Relaxed structures from a DFT study of NH2 adsorbed on Si-terminated TaSi2(10-12) precovered with 7.9 N per nm²

They can include metastable forms and reference structures, such as a clean host or a free molecule. Learned potentials proposed many of the starting structures, and made any amorphous part.

A slab (H2N13Si60Ta27), relaxed in rev-vdW-DF2 with the first 45 atoms held:
102
Lattice="14.3049 0 0 -4.6427 10.6756 0 0 0 22.5" pbc="T T F"
Si 10.787 1.638 6
Si 6.519 2.264 6.038
Si -0.298 5.197 6
Si 9.74 5.822 6.038
Si 2.923 8.755 6
Si -1.344 9.381 6.038
Si 13.721 0.529 6.488
Si 2.636 4.087 6.488
Si 5.857 7.646 6.488
Ta 8.317 0.564 6.88
Si 4.068 1.101 6.86
Ta 11.538 4.123 6.88
Si 7.289 4.66 6.86
Ta 0.454 7.681 6.88
Si 10.509 8.218 6.86
Ta 0.257 3.004 7.31
Ta 3.478 6.563 7.31
Ta 6.698 10.121 7.31
Ta 1.67 0.107 7.74
Ta 4.891 3.665 7.74
Ta 8.112 7.224 7.74
Si 9.069 3.049 7.759
Si -2.015 6.607 7.759
Si 1.205 10.166 7.759
Si 12.182 1.921 8.132
Si 1.098 5.48 8.132
Si 4.319 9.038 8.132
Si 6.761 2.045 8.581
Si 2.493 2.671 8.62
Si 9.981 5.604 8.581
Si 5.714 6.229 8.62
Si -1.103 9.162 8.581
Si 8.935 9.788 8.62
Si 9.695 0.936 9.069
Si -1.389 4.494 9.069
Si 1.831 8.053 9.069
Si 0.042 1.508 9.442
Si 3.263 5.067 9.442
Si 6.483 8.625 9.442
Ta 4.291 0.971 9.461
Ta 7.512 4.53 9.461
Ta 10.733 8.088 9.461
Ta 10.536 3.411 9.891
Ta -0.548 6.97 9.891
Ta 2.672 10.528 9.891
Si 5.051 3.485 10.323
Ta 0.856 4.055 10.31
Si 8.301 7.012 10.312
Si -2.817 10.562 10.295
Ta 11.937 0.535 10.359
Ta 4.061 7.664 10.377
Si 8.204 2.307 10.667
Si 11.379 5.845 10.685
Si 0.335 9.387 10.671
Si 2.757 2.492 11.2
Si 5.93 6.001 11.188
Si 1.68 6.654 11.198
Si 9.162 9.613 11.229
Si 12.73 3.028 11.27
Si 4.93 10.179 11.257
Si 5.715 1.43 11.527
Si 8.919 4.845 11.617
Si -2.108 8.449 11.597
Si 10.339 1.961 12.023
Ta 3.497 4.986 12.044
Si -0.813 5.428 11.995
Ta 0.397 1.359 12.103
Ta 6.834 8.401 12.065
Si 2.463 9.062 12.177
Ta 3.287 0.231 12.437
Ta 6.649 3.689 12.485
Ta 9.81 7.269 12.584
Ta 7.854 0.897 12.791
Ta 11.093 4.529 12.942
Si 1.119 4.222 12.961
Si 4.478 7.7 13.143
Ta -0.071 8.136 13.184
Si 4.2 2.764 13.311
N 8.021 7.142 13.32
N 1.606 0.21 13.407
Si 6.632 6.142 13.584
Si 10.011 9.733 13.644
N 0.41 2.832 13.712
N 6.8 9.778 13.741
Si 12.596 0.345 13.819
N 7.84 2.796 13.765
N 3.609 6.326 13.771
Si 1.877 6.358 13.766
N -0.087 10.022 13.791
Si 5.492 0.771 14.045
N 10.939 6.349 13.951
Si 5.105 9.864 13.994
Si 9.439 2.322 14.275
Si -1.119 3.005 14.425
N 9.119 0.66 14.596
Si -1.799 6.131 14.564
N 12.282 1.664 14.807
N -0.799 7.416 14.79
N -1.697 4.494 14.891
N 10.004 3.766 15.036
H 9.266 4.406 15.343
H 10.851 3.829 15.615

A slab (H2N13Si60Ta27), relaxed in rev-vdW-DF2 with the first 45 atoms held:
102
Lattice="14.3049 0 0 -4.6427 10.6756 0 0 0 22.5" pbc="T T F"
Si 10.787 1.638 6
Si 6.519 2.264 6.038
Si -0.298 5.197 6
Si 9.74 5.822 6.038
Si 2.923 8.755 6
Si -1.344 9.381 6.038
Si 13.721 0.529 6.488
Si 2.636 4.087 6.488
Si 5.857 7.646 6.488
Ta 8.317 0.564 6.88
Si 4.068 1.101 6.86
Ta 11.538 4.123 6.88
Si 7.289 4.66 6.86
Ta 0.454 7.681 6.88
Si 10.509 8.218 6.86
Ta 0.257 3.004 7.31
Ta 3.478 6.563 7.31
Ta 6.698 10.121 7.31
Ta 1.67 0.107 7.74
Ta 4.891 3.665 7.74
Ta 8.112 7.224 7.74
Si 9.069 3.049 7.759
Si -2.015 6.607 7.759
Si 1.205 10.166 7.759
Si 12.182 1.921 8.132
Si 1.098 5.48 8.132
Si 4.319 9.038 8.132
Si 6.761 2.045 8.581
Si 2.493 2.671 8.62
Si 9.981 5.604 8.581
Si 5.714 6.229 8.62
Si -1.103 9.162 8.581
Si 8.935 9.788 8.62
Si 9.695 0.936 9.069
Si -1.389 4.494 9.069
Si 1.831 8.053 9.069
Si 0.042 1.508 9.442
Si 3.263 5.067 9.442
Si 6.483 8.625 9.442
Ta 4.291 0.971 9.461
Ta 7.512 4.53 9.461
Ta 10.733 8.088 9.461
Ta 10.536 3.411 9.891
Ta -0.548 6.97 9.891
Ta 2.672 10.528 9.891
Ta 11.931 0.522 10.338
Si 5.054 3.475 10.299
Ta 0.858 4.047 10.315
Si 8.276 7.026 10.316
Si -2.82 10.558 10.295
Ta 4.053 7.663 10.381
Si 8.202 2.299 10.639
Si 11.391 5.838 10.646
Si 0.354 9.382 10.666
Si 2.743 2.455 11.202
Si 5.954 6.054 11.155
Si 1.691 6.629 11.2
Si 9.151 9.614 11.214
Si 12.732 3.012 11.282
Si 4.929 10.21 11.321
Si 5.721 1.342 11.554
Si 8.968 4.888 11.572
Si -2.139 8.431 11.575
Si 10.361 1.953 11.96
Si -0.754 5.435 11.972
Ta 0.37 1.35 12.086
Ta 3.546 4.912 12.052
Ta 6.788 8.461 12.05
Si 2.445 9.113 12.201
Ta 3.276 0.17 12.447
Ta 6.579 3.784 12.516
Ta 9.782 7.284 12.552
Ta 7.886 1.057 12.891
Ta 11.122 4.565 12.943
Ta -0.005 8.099 12.934
Si 1.187 4.122 12.986
Si 4.45 7.563 13.156
N 4.803 3.649 13.265
N 8.013 7.23 13.349
N 1.59 0.156 13.397
Si 6.65 6.233 13.628
Si 10 9.697 13.641
N 0.381 2.775 13.714
Si 3.576 2.562 13.774
N 7.865 2.963 13.757
N 3.537 6.248 13.777
Si 1.795 6.31 13.774
N 11.037 6.395 13.828
N -0.097 9.822 13.849
N 6.811 9.806 13.823
Si 12.665 0.311 13.957
Si 5.421 0.634 14.048
Si 5.189 10.237 13.987
Si -1.571 6.206 14.247
Si 9.527 2.655 14.254
Si -1.14 2.993 14.434
N 9.188 0.965 14.661
N -1.753 4.525 14.709
N 4.426 8.753 14.705
N 12.351 1.635 14.921
H 3.47 8.91 15.049
H 4.993 8.327 15.454

A slab (H2N13Si60Ta27), relaxed in rev-vdW-DF2 with the first 45 atoms held:
102
Lattice="14.3049 0 0 -4.6427 10.6756 0 0 0 22.5" pbc="T T F"
Si 10.787 1.638 6
Si 6.519 2.264 6.038
Si -0.298 5.197 6
Si 9.74 5.822 6.038
Si 2.923 8.755 6
Si -1.344 9.381 6.038
Si 13.721 0.529 6.488
Si 2.636 4.087 6.488
Si 5.857 7.646 6.488
Ta 8.317 0.564 6.88
Si 4.068 1.101 6.86
Ta 11.538 4.123 6.88
Si 7.289 4.66 6.86
Ta 0.454 7.681 6.88
Si 10.509 8.218 6.86
Ta 0.257 3.004 7.31
Ta 3.478 6.563 7.31
Ta 6.698 10.121 7.31
Ta 1.67 0.107 7.74
Ta 4.891 3.665 7.74
Ta 8.112 7.224 7.74
Si 9.069 3.049 7.759
Si -2.015 6.607 7.759
Si 1.205 10.166 7.759
Si 12.182 1.921 8.132
Si 1.098 5.48 8.132
Si 4.319 9.038 8.132
Si 6.761 2.045 8.581
Si 2.493 2.671 8.62
Si 9.981 5.604 8.581
Si 5.714 6.229 8.62
Si -1.103 9.162 8.581
Si 8.935 9.788 8.62
Si 9.695 0.936 9.069
Si -1.389 4.494 9.069
Si 1.831 8.053 9.069
Si 0.042 1.508 9.442
Si 3.263 5.067 9.442
Si 6.483 8.625 9.442
Ta 4.291 0.971 9.461
Ta 7.512 4.53 9.461
Ta 10.733 8.088 9.461
Ta 10.536 3.411 9.891
Ta -0.548 6.97 9.891
Ta 2.672 10.528 9.891
Si 5.068 3.485 10.312
Ta 0.857 4.05 10.321
Si 8.292 7.018 10.312
Si -2.822 10.564 10.293
Ta 11.931 0.54 10.372
Ta 4.06 7.662 10.372
Si 8.206 2.286 10.643
Si 11.403 5.849 10.666
Si 0.347 9.383 10.656
Si 2.744 2.474 11.213
Si 5.955 6.048 11.17
Si 1.7 6.626 11.195
Si 9.159 9.605 11.198
Si 12.739 3.053 11.268
Si 4.902 10.186 11.266
Si 5.708 1.339 11.544
Si 8.97 4.881 11.587
Si -2.132 8.439 11.563
Si 10.33 1.971 12.014
Si -0.759 5.454 11.976
Ta 0.351 1.346 12.072
Ta 3.573 4.943 12.079
Ta 6.817 8.434 12.06
Si 2.448 9.065 12.179
Ta 3.255 0.174 12.451
Ta 6.638 3.729 12.541
Ta 9.813 7.288 12.566
Ta 7.837 0.936 12.833
Ta -0.002 8.103 12.93
Si 1.216 4.127 12.991
Ta 11.133 4.578 12.96
Si 4.457 7.72 13.168
N 4.832 3.656 13.263
N 8.03 7.195 13.328
N 1.566 0.151 13.39
Si 6.648 6.215 13.617
Si 12.535 0.423 13.746
Si 3.596 2.564 13.738
N 0.409 2.768 13.714
Si 9.933 9.744 13.652
N 6.786 9.807 13.736
N 7.908 2.829 13.75
Si 1.838 6.352 13.764
N 3.582 6.356 13.787
N 11.064 6.441 13.86
N -0.14 9.82 13.851
Si 5.095 9.882 14.013
Si 5.401 0.612 14.071
Si -1.538 6.251 14.224
Si 9.52 2.36 14.262
Si -1.124 3.044 14.37
N 9.127 0.7 14.589
N 12.197 1.746 14.744
N -1.626 4.593 14.736
N 10.048 3.832 15.032
H 9.282 4.447 15.325
H 10.864 3.91 15.647

A slab (H2N13Si60Ta27), relaxed in rev-vdW-DF2 with the first 45 atoms held:
102
Lattice="14.3049 0 0 -4.6427 10.6756 0 0 0 22.5" pbc="T T F"
Si 10.787 1.638 6
Si 6.519 2.264 6.038
Si -0.298 5.197 6
Si 9.74 5.822 6.038
Si 2.923 8.755 6
Si -1.344 9.381 6.038
Si 13.721 0.529 6.488
Si 2.636 4.087 6.488
Si 5.857 7.646 6.488
Ta 8.317 0.564 6.88
Si 4.068 1.101 6.86
Ta 11.538 4.123 6.88
Si 7.289 4.66 6.86
Ta 0.454 7.681 6.88
Si 10.509 8.218 6.86
Ta 0.257 3.004 7.31
Ta 3.478 6.563 7.31
Ta 6.698 10.121 7.31
Ta 1.67 0.107 7.74
Ta 4.891 3.665 7.74
Ta 8.112 7.224 7.74
Si 9.069 3.049 7.759
Si -2.015 6.607 7.759
Si 1.205 10.166 7.759
Si 12.182 1.921 8.132
Si 1.098 5.48 8.132
Si 4.319 9.038 8.132
Si 6.761 2.045 8.581
Si 2.493 2.671 8.62
Si 9.981 5.604 8.581
Si 5.714 6.229 8.62
Si -1.103 9.162 8.581
Si 8.935 9.788 8.62
Si 9.695 0.936 9.069
Si -1.389 4.494 9.069
Si 1.831 8.053 9.069
Si 0.042 1.508 9.442
Si 3.263 5.067 9.442
Si 6.483 8.625 9.442
Ta 4.291 0.971 9.461
Ta 7.512 4.53 9.461
Ta 10.733 8.088 9.461
Ta 10.536 3.411 9.891
Ta -0.548 6.97 9.891
Ta 2.672 10.528 9.891
Ta 11.943 0.525 10.342
Si 5.05 3.481 10.321
Ta 0.85 4.042 10.288
Si 8.278 7.019 10.31
Si -2.811 10.572 10.304
Ta 4.058 7.661 10.36
Si 8.202 2.304 10.637
Si 11.379 5.838 10.645
Si 0.345 9.373 10.658
Si 5.956 6.042 11.185
Si 1.706 6.617 11.175
Si 9.172 9.623 11.22
Si 4.927 10.197 11.221
Si 2.762 2.498 11.268
Si 12.734 3.017 11.28
Si 5.739 1.329 11.533
Si 8.944 4.872 11.597
Si -2.142 8.437 11.571
Si 10.366 1.924 11.954
Si -0.769 5.443 11.963
Ta 0.387 1.37 12.098
Ta 3.577 4.964 12.088
Ta 6.804 8.446 12.059
Si 2.451 9.077 12.181
Ta 3.299 0.17 12.455
Ta 9.789 7.291 12.541
Ta 6.575 3.727 12.569
Ta 7.906 0.986 12.868
Si 1.14 4.185 12.909
Ta 11.123 4.578 12.933
Ta -0.007 8.059 12.927
Si 4.455 7.783 13.154
N 8.019 7.188 13.318
N 1.625 0.198 13.435
N 4.773 3.716 13.377
Si 10.02 9.73 13.649
N 0.397 2.838 13.709
Si 6.641 6.233 13.674
Si 1.877 6.384 13.748
N 7.913 2.878 13.757
N 3.609 6.401 13.785
N 11.028 6.405 13.826
N -0.076 9.775 13.841
N 6.835 9.79 13.77
Si 12.64 0.345 13.866
Si 5.544 0.513 14.038
Si 3.956 2.33 13.955
Si 5.178 9.859 14.178
Si 9.583 2.482 14.258
Si -1.588 6.221 14.26
Si -1.152 3.022 14.389
N 9.177 0.738 14.515
N -1.774 4.541 14.712
N 12.323 1.66 14.849
N 3.024 2.661 15.34
H 2.187 2.111 15.528
H 2.95 3.618 15.684
